Compound  Case  Theory  Remark  Result
transition state of the gas-phase addition MoO2(acac)2 + CH3OH → MoO(CH3O)(acac)2(OH)  singlet path; acac: acetylacetonate  ωB97X-D3(BJ)  -  r(H–O) for the bond being broken 1.23 Å; Mayer bond order of the scissile hydrogen–oxygen bond 0.44; bond-forming Mo···O distance 2.17 Å; forming-bond Mo-O Mayer BO 0.65; bond-forming H···O distance 1.18 Å; forming-bond H-O Mayer BO 0.51
pre-reaction complex of the gas-phase protolysis Ta(CH$_3$O)$_5$ + N$_2$H$_4$ → Ta(NH$_2$NH)(CH$_3$O)$_4$ + CH$_3$OH  singlet  ωB97X-D3(BJ)  -  separation of the hydrogen and oxygen atoms between which the reaction forms a bond 2.02 Å; bond order (Mayer) of the H–O bond formed on going from reactants to products 0.04
gas-phase conversion of Ti(OH)I$_3$ to Ti(OH)$_2$I$_2$ via protonolysis by H$_2$O with release of HI  -  ωB97X-D3(BJ)  -  r(H-O) for the reacting bond of reactant 2 0.96 Å; Mayer bond order of the reacting H-O bond in the second reactant 1.00
gas-phase addition Mo((CH$_3$)$_3$CN)2(N(CH$_3$)$_2$)2 + CH$_3$OH -> Mo((CH$_3$)$_3$CNH)((CH$_3$)$_3$CN)(N(CH$_3$)$_2$)2(CH$_3$O)  -  ωB97X-D3(BJ)  -  H–O distance in the product (broken bond) 2.24 Å; product Mayer bond order for the broken hydrogen–oxygen bond 0.00; product Mo-O bond length (bond formed by the reaction) 2.02 Å; Mayer bond order of the new Mo-O bond in the product 0.72; product H-N bond length (bond formed by the reaction) 1.01 Å; Mayer bond order of the new H-N bond in the product 0.94
pre-reaction complex of the gas-phase protolysis Hf(CH$_3$O)$_2$(OH)$_2$ + H$_2$O → Hf(CH$_3$O)(OH)$_3$ + CH$_3$OH  singlet  ωB97X-D3(BJ)  -  separation of the hydrogen and oxygen atoms between which the reaction forms a bond 2.18 Å; bond order (Mayer) of the H–O bond formed on going from reactants to products 0.03
gas-phase addition of CH$_3$OH to VOCl$_3$ to form V(CH$_3$O)(OH)Cl$_3$  -  ωB97X-D3(BJ)  -  H–O distance in the product (broken bond) 3.48 Å; Mayer bond order of the new V-O bond in the product 1.29; Mayer bond order of the new H-O bond in the product 0.90
transition state of the gas-phase reaction Mo(cyclo[CH2CHCHCHCHCHCH])(CO)2 + Si(OH)(CH3)(OSiH3)2 → MoH(cyclo[CH2CHCHCHCHCHCH])(OSi(CH3)(OSiH3)2)(CO)2  singlet path; second reactant: a molecular model of a silanol beside a methyl; surface modeled: a low-k organosilicate  ωB97X-D3(BJ)  -  r(H–O) for the bond being broken 1.42 Å; Mayer bond order of the scissile hydrogen–oxygen bond 0.22; bond-forming Mo···H distance 1.69 Å; forming-bond Mo-H Mayer BO 0.56; bond-forming Mo···O distance 2.19 Å; forming-bond Mo-O Mayer BO 0.37
transition state of the gas-phase protolysis Ni(dmap)2 + N2H4 → Ni(NH2NH)(dmap) + Hdmap  singlet path; Hdmap: 1-dimethylamino-2-propanol, dmap: 1-dimethylamino-2-propoxide  ωB97X-D3(BJ)  spin-contaminated  bond-forming H···O distance 1.13 Å; forming-bond H-O Mayer BO 0.60
saddle point for the gas-phase Ta(CH$_3$O)$_4$(OH) + H$_2$O → Ta(CH$_3$O)$_3$(OH)$_2$ + CH$_3$OH protonolysis reaction  singlet path  ωB97X-D3(BJ)  -  bond-forming H···O distance 1.22 Å; forming-bond H-O Mayer BO 0.45
the reactant complex of the gas-phase protolysis Cu(P(CH3)3)(acac) + CH3OH → Cu(P(CH3)3)(CH3O) + Hacac  singlet; Hacac: acetylacetone (enol), acac: acetylacetonate  ωB97X-D3(BJ)  -  separation of the hydrogen and oxygen atoms between which the reaction forms a bond 1.76 Å; bond order (Mayer) of the H–O bond formed on going from reactants to products 0.07